Simulation summary

amorphous SiO2 surface bearing 4.1 OH groups per nm², reaction O-[C3H9Si]* + MoCl5 → O-MoCl4* + [C3H9Si]Cl at a full inhibitor layer of (dimethylamino)trimethylsilane (bound by SiMe3(NMe2) + H* → SiC3H9* + C2H7N; 2.8 per nm²), less one molecule per cell,, lateral cell area: 1.45 nm²
functional: HSE06-D3(BJ)//r²SCAN+rVV10
remark: not checked against measurements; one patch of a glass that a learned potential made; the slab has a lower form
reaction energy (from the separated reactants to the adsorbed products): -0.42 eV
reaction energy (from the separated reactants to the separated products): -0.10 eV

bixbyite In2O3 (Ia-3), Ga on In's site, charge +1, spin 1/2, on the In site with 6 O at a mean 2.18 Å, about C1 symmetry, nucleus: In with 6 O at 2.12 to 2.32 Å, 4.85 Å from the atom with the most spin
functional: r²SCAN on HSE06 geometries
remark: the isotropic part lacks core polarization
isotropic ¹¹⁵In hyperfine coupling a: -90.0 MHz
axial ¹¹⁵In hyperfine coupling b (A∥ = a + 2b): 1.88 MHz

elementary step cyclo[CCHCHCHCHCH]* → cyclo[CCCHCHCHCH]* + H* on the Mo(321) surface
functional: r²SCAN+rVV10//rev-vdW-DF2
remark: not checked against measurements
reaction energy (each species adsorbed separately): -0.66 eV

Ru(EtCp)2 adsorbed on hydroxylated bixbyite Y2O3(111), with 3.1 bridging OH per nm², coverage 0.52 per nm², intact
functional: ωB97M-V//r²SCAN+rVV10
remark: not checked against measurements
adsorption energy (negative if bound): -1.25 eV

reaction Ti(CH3NCH2)(N(CH3)2)Cl2* → Ti(N(CH3)2)Cl2* + CH3NCH2* on Si/Ti-terminated C54-TiSi2(131) (axes a < b < c)
functional: harmonic transition-state theory on rev-vdW-DF2
remark: this method missed its lab check on barriers
log10 of the forward rate constant in s⁻¹ (200 °C): 9.6
log10 of the forward rate constant in s⁻¹ (300 °C): 10.1
log10 of the forward rate constant in s⁻¹ (400 °C): 10.5
log10 of the backward rate constant in s⁻¹ (300 °C, per site at unit coverages): 2.8

W-doped (11-24)[1-100] symmetric tilt GB in hcp Ru, 1 solute atom per 0.65 nm²
functional: RPBE
remark: only its sign in r2SCAN was checked against measurements
Rice-Wang change in the work of separation per solute atom (negative if embrittling) (solute at its most stable site on either fracture surface): -0.16 eV

Si27C18O45H54 supercell representing low-k OSG (SiCOH) with 2 terminal methyls per 3 Si, reaction Si-O + HCl → Si-Cl + H-O of one molecule with one Si-O bond, one bond chosen for a low TS, 1.63 Å long, coordination 3 O + 1 C at the attacked Si and 2 Si at the leaving O, angle at that O 140°
functional: PBE0-D3(BJ) on r²SCAN+rVV10 geometries
remark: barely checked against measurements; the glass is a bond-switching model; probably about 0.2 eV too low, to judge by coupled cluster on molecules
transition-state energy (relative to the free gas and the empty glass): 0.84 eV
activation barrier (from the molecule's lowest state beside the bond): 1.20 eV

Si(111), with one H on each top Si atom, band of the bend of SiH bonded to three Si (2 modes per cell) at the reacting site before the step Si-H* + HfCl4 → Si-HfCl3* + HCl, 1.2 nm² cell
functional: DFT-PBEsol
harmonic wavenumber (intensity-weighted mean): 592 cm-1

one Pd atom on defect-free freestanding single-layer 1H-NbS2
functional: r²SCAN+rVV10 on rev-vdW-DF2 geometries
remark: this method missed its lab check; noisy, as this method makes the sheet falsely magnetic
binding energy (at its deepest site, against the free atom, positive if bound): 3.30 eV
energy relative to the free atom (at the transition state for passing through): -0.01 eV

an O vacancy in amorphous In-Ga-Zn oxide (In:Ga:Zn = 3:2:1), mean over sites, Fermi level at the conduction band minimum, against ½O2
functional: DFT-r2SCAN
remark: a learned potential made the glass; not checked against measurements; some of its traps are shallow in r2SCAN, and may ionise in a larger cell
formation energy (charge 0): 3.73 eV

the gas-phase ion-pair formation e⁻ + thd → (CH3)3CCCHC(O)C(CH3)3⁺ + O⁻ + e⁻, parent molecule: the neutral radical of the 2,2,6,6-tetramethyl-3,5-heptanedionato ligand
functional: ωB97M-V//ωB97X-D3(BJ)
remark: not checked against measurements
thermochemical threshold energy at 0 K: 10.79 eV

Dy-doped polar orthorhombic Hf0.5Zr0.5O2 (Pca2₁) with Dy on 12.5% of cation sites and charge-compensating vacancies on 3.12% of O sites, zero external stress, single Hf14Zr14Dy4O62 SQS cell, lowest-lying free (unconstrained) switching path found, 32-f.u. cell
functional: HSE06 on r²SCAN+rVV10 geometries
remark: not checked against measurements
switching barrier: 72.6 meV per formula unit

loss of one H atom from adsorbed CH3CH2CH2CH3 to the surface, forming CH3CH2CH2CH2* and H*, on Al-terminated Al3Ti(110)
functional: harmonic transition-state theory on RPBE//rev-vdW-DF2
log10 of the backward rate constant in s⁻¹ (300 °C, per site at unit coverages): 4.3
log10 of the reaction probability per collision from the gas (300 °C): -20.2

the Si-terminated fluorite CoSi2(111) / about 10 Å of melt-quenched TaN / Si-terminated fluorite CoSi2(111) junction, the lowest in energy of 3 small samples, listed from the bottom up, close-packed rows parallel, the two leads aligned
functional: DFT-r2SCAN
remark: a learned potential made the glass
mean Bader charge of the interlayer's N atoms: -1.73 e
mean Bader charge of the interlayer's Ta atoms: 1.77 e

the aqueous oxidation of the Si-Ge bond of SiH2(GeH3)-GeH3 (a cluster model of SiGe) by H2O2, 3 further explicit waters, etchant at 1 mol/L, multistep oxidation
functional: r²SCAN-D4/SMD//B3LYP-D4
remark: this method missed its lab check
Gibbs energy of the reactant complex relative to the separated reactants (25 °C): 30.8 kJ/mol
Gibbs energy of the intermediate relative to the separated reactants (adduct, 25 °C): 87.6 kJ/mol
Gibbs energy of the second transition state relative to the separated reactants (Ge-O forms, Si-Ge breaks, O-O breaks and H transfer, 25 °C): 90.6 kJ/mol
Gibbs energy of the product complex relative to the separated reactants (25 °C): -384.3 kJ/mol

perovskite-phase SrTiO3 with La occupying 1 of the Sr sites and Al occupying 1 of the Ti sites in 4 formula units, (001) film strained to lattice-match SrRuO3, minimum-energy configuration among those sampled, P1 space group
functional: r²SCAN+rVV10
remark: not checked against measurements; for one orientation of the dopants
mean bond length of Sr: 2.732 Å
shortest bond of Sr: 2.577 Å
effective coordination number of Sr: 11.3
largest displacement of Sr from its ideal site: 0.07 Å
mean bond length of La: 2.675 Å
shortest bond of La: 2.551 Å

Ge-substituted α-PbO2-type TiO2 (2 Ge_Ti per 8 f.u.), single quasirandom configuration, fully relaxed at zero pressure
functional: r²SCAN+rVV10
remark: this method missed its lab check; these methods wrongly put other TiO2 phases below rutile; the α-PbO2-type cell's phonons weren't tested
energy relative to the rutile phase: -32.1 meV per formula unit

gas-phase dissociation InMe2(CH2Ph) → InMe2 + CH2Ph
functional: B2GP-PLYP-D3(BJ)//ωB97X-D3(BJ)
remark: not checked against measurements; spin-contaminated
bond dissociation energy at 0 K: 2.40 eV

O vacancy with added N near the amorphous Al2O3/amorphous In3GaZn2O8 interface, 5.2 angstroms inside the Al2O3 (amorphous) from interface 1
functional: HISS
remark: one site in one model; a nearby site is lower; a lower state of another sort isn't counted; a lower structure may be missing; not checked against measurements
binding energy (positive if bound) relative to a free N atom (Fermi level at the VBM of amorphous In3GaZn2O8): 0.00 eV
binding energy (positive if bound) relative to a free N atom (Fermi level at mid-gap of amorphous In3GaZn2O8): 1.59 eV
binding energy (positive if bound) relative to a free N atom (Fermi level at the CBM of amorphous In3GaZn2O8): 5.06 eV

reaction Ni(EtCp)2* → Ni(EtCp)* + (EtCp)* on Si-terminated NiSi2(111)
functional: RPBE//rev-vdW-DF2
remark: this method puts whole depositions too far uphill
reaction energy (each species adsorbed separately): -1.41 eV

clean TiN(100), reaction [C5H7O2]* + Mo(MeCp)(CO)2(NO) → [C5H7O2]Mo(MeCp)(CO)(NO)* + CO (Mo(MeCp)(CO)2(NO) = dicarbonyl(methylcyclopentadienyl)(nitrosyl)molybdenum) at a full inhibitor layer of acetylacetone (enol) (bound by Hacac → C5H7O2* + ½ H2; 3.4 per nm²), 1.78 nm² slab cell, gas phase at 10 Pa
functional: transition-state theory on optB88-vdW//r²SCAN+rVV10
remark: not checked against measurements; from a constrained structure, not a true saddle; its electronic state is in doubt; with estimated vibrations
log10 of the rate constant of the reaction from the adsorbed state in s⁻¹ (250 °C): -27.3

a-InGaZnO4 slab with a surface OH concentration of 6.9 per nm², reaction O-H* + SnMe4 → O-SnMe3* + CH4 (first ligand exchange), periodic cell with a 1.16 nm² cross section
functional: transition-state theory on rev-vdW-DF2//r²SCAN+rVV10
remark: r2SCAN+rVV10 missed its lab check on barriers; one patch of a glass that a learned potential made
log10 of the rate constant of crossing the barrier in s⁻¹ (from the adsorbed state, 100 °C): -0.3
log10 of the rate constant of crossing the barrier in s⁻¹ (from the adsorbed state, 200 °C): 2.4
log10 of the rate constant of crossing the barrier in s⁻¹ (from the adsorbed state, 300 °C): 4.1
log10 of the rate constant of crossing the barrier in s⁻¹ (from the adsorbed state, 400 °C): 5.4

product complex of the gas-phase ligand exchange MoH2Cp2 + BCl3 → MoHCp2Cl + BHCl2, multiplicity: singlet
functional: ωB97X-D3(BJ)
Mo-H distance (bond that the reaction breaks): 4.71 Å
Mo-H Mayer bond order (bond that the reaction breaks): 0.00
B-Cl distance (bond that the reaction breaks): 1.99 Å
B-Cl Mayer bond order (bond that the reaction breaks): 0.73
Mo-Cl distance (bond that the reaction forms): 2.49 Å
Mo-Cl Mayer bond order (bond that the reaction forms): 0.62

hydrolysis of the Si–Ge bond in the SiGe cluster model Si(GeH3)(OH)2-GeH3 by H2O in aqueous solution, direct mechanism in pure water, no adduct, 3 extra explicit H2O, alternative to the lowest-energy path found
functional: DLPNO-CCSD(T)/CBS//B3LYP-D4 plus ωB97M-V/SMD solvation
remark: this method missed its lab check; ωB97M-V's barriers for Ge and SiGe are far above those from measured etch rates
Gibbs energy barrier at 25 °C (largest rise from the reactants or any minimum reached first): 93.9 kJ/mol